We ran PBEsol on the (10-12) facet of Zr30In5CBi18 (P-31m) and found that its γ_surf is 1.29 J/m2. We ran r2SCAN on the (105) surface of MgFe2Ir4Be (I41/amd) and found that its γ_surf is 2.55 J/m2. We ran r2SCAN on the (112) facet of scheelite-type neodymium tantalate and found that its γ_surf is 1.20 J/m2. We ran r2SCAN on the (110) facet of UTaC2 (Pnma) and found that its γ_surf is 2.51 J/m2. When the (131) facet of titanium disilicide (Cmmm) is calculated with r2SCAN, the γ_surf is 1.41 J/m2. We ran r²SCAN+rVV10 on the (211) facet of La4Si3 (I-43d) and found that its γ_surf is 1.15 J/m2. We ran r2SCAN on the (11-22) facet of Hf5As4 (P63/mcm) and found that its γ_surf is 1.07 J/m2. When the (210) surface of LuRh2Pb (Fm-3m) is calculated with PBEsol, the γ_surf is 1.39 J/m2. We ran r2SCAN on the (001) facet of LuSc22MoSe24S24 (P1) and found that its γ_surf is 0.51 J/m2. We ran r²SCAN+U+rVV10 on the (100) surface of CuGa3O5 (P21/m) and found that its γ_surf is 0.84 J/m2. When the (001) facet of Er4WN4 (P4/nmm) is calculated with r2SCAN, the γ_surf is 1.23 J/m2. When the (110) facet of TlPd2O4 (I41/a) is calculated with r2SCAN, the γ_surf is 1.29 J/m2. When the (102) facet of Al4BiSb3 (I-42m) is calculated with r2SCAN, the γ_surf is 0.60 J/m2. When the (010) surface of GaAl3O6 (Pc) is calculated with r2SCAN, the γ_surf is 2.12 J/m2. When the (001) facet of SrAl2C2 (I4/mmm) is calculated with r2SCAN (remark: may be polar), the γ_surf is 1.91 J/m2. We ran r2SCAN on the (061) facet of HfIn (Cmcm) and found that its γ_surf is 1.29 J/m2.